Computed values

With OFR2, we obtain for Pd2Se3 (R-3c) a density of states within about 0.4 eV of the Fermi level of 0.520 states/eV per atom.
Calculations on a (110)-oriented perite BiPbO2Cl surface (film thickness 15.3 Å) with OFR2 yield an electron affinity of 3.0 eV.